[SCAN] CoNi2Si6 (space group Immm): density of states within about 0.4 eV of the Fermi level = 0.147 states/eV per atom
[GGA-PBE] PdFe (space group R-3m, No. 166), Ni_{Pd}, 25% Ni: density of states within about 0.4 eV of the Fermi level = 0.944 states/eV per atom, spin polarisation near the Fermi level = -62.98 %, net spin moment of the cell = 12.78 μB, largest spin moment on one atom = 2.806 μB
[GGA-PBEsol] AlV2O4 (space group I41/amd, No. 141), Al_{V}⁰, 28-atom cell (remark: doubtful): density of states within about 0.4 eV of the Fermi level = 0.324 states/eV per atom, spin polarisation near the Fermi level = 2.76 %
[GGA-PBE] W3MoTe8 (space group Pm): density of states within about 0.4 eV of the Fermi level = 0.311 states/eV per atom
[GGA-PBE] WCoP (space group Pnma, No. 62), Zn_{Co}, 1 in 8: density of states within about 0.4 eV of the Fermi level = 0.676 states/eV per atom
[r²SCAN] HfTi2NbN4 (space group C2/m), Zr substituting for Hf, 25% Zr (remark: doubtful: a reported test of magnetic order or of stability may not show what is said of it): density of states within about 0.4 eV of the Fermi level = 0.373 states/eV per atom
[vdW-DF2] ordered Sn0.1Si0.4Ge0.5 (space group Cm, No. 8): density of states within about 0.4 eV of the Fermi level = 0.050 states/eV per atom
[r²SCAN] Nb3C2 (space group P4/mbm, No. 127): density of states within about 0.4 eV of the Fermi level = 0.429 states/eV per atom
[PBE+D3(BJ)] NbWS2Se2 (space group P3m1), Cl substituting for S (next to 3 Nb), 1 in 8: density of states within about 0.4 eV of the Fermi level = 0.290 states/eV per atom
[r²SCAN] ZnMn (space group Pm-3m, No. 221), Ga_{Zn}, 25% Ga: density of states within about 0.4 eV of the Fermi level = 0.499 states/eV per atom, spin polarisation near the Fermi level = -14.06 %, net spin moment of the cell = 12.72 μB, largest spin moment on one atom = 3.225 μB
[GGA-PBEsol] TaNbCr4 (space group F-43m), Zr substituting for Ta, 1 in 4: density of states within about 0.4 eV of the Fermi level = 1.028 states/eV per atom
[r²SCAN] ThGeSe (space group I4/mmm, No. 139), In_{Ge}, 1 in 10 (remark: doubtful): density of states within about 0.4 eV of the Fermi level = 0.254 states/eV per atom
[GGA-PBEsol] ordered Cs0.25Rb0.75 (space group Fm-3m, No. 225), K_{Cs}, 1 in 8: density of states within about 0.4 eV of the Fermi level = 0.941 states/eV per atom
[rev-vdW-DF2] HfTiGe2Si2 (space group F222): density of states within about 0.4 eV of the Fermi level = 0.363 states/eV per atom
[GGA-PBE] NiCo2RuSi8 (space group P4/mmm, No. 123): density of states within about 0.4 eV of the Fermi level = 0.365 states/eV per atom
[GGA-PBE] Sn4Au3CuMg4 (space group P-43m, No. 215): density of states within about 0.4 eV of the Fermi level = 0.345 states/eV per atom
[revPBE] IrCoCu2Al4 (space group P4mm): density of states within about 0.4 eV of the Fermi level = 0.295 states/eV per atom, spin polarisation near the Fermi level = 7.21 %, largest spin moment on one atom = 0.709 μB
[r²SCAN] InAuSb (space group Amm2, No. 38): density of states within about 0.4 eV of the Fermi level = 0.361 states/eV per atom
[LDA] IrO2 (space group P42/mnm): density of states within about 0.4 eV of the Fermi level = 0.468 states/eV per atom
[r²SCAN] Hf2TiC3 (space group P-3m1), neutral C vacancy (next to 6 Hf), 24-atom cell: density of states within about 0.4 eV of the Fermi level = 0.196 states/eV per atom
[rev-vdW-DF2] SnTiSe4 (space group Pmn21, No. 31): density of states within about 0.4 eV of the Fermi level = 0.402 states/eV per atom
[LDA] Ta2Mo2S7Te (space group Cm), As substituting for S (site 1 of 7), 7.14% As: density of states within about 0.4 eV of the Fermi level = 0.481 states/eV per atom
[GFN1-xTB (tight binding)] Si2CGe (space group R3m, No. 160), N_{C} (site 2 of 2), 1 in 8: density of states within about 0.4 eV of the Fermi level = 0.166 states/eV per atom
[GGA-PBEsol] Si4C3Ge (space group Amm2, No. 38), Sn_{Ge}, 1 in 4: density of states within about 0.4 eV of the Fermi level = 0.125 states/eV per atom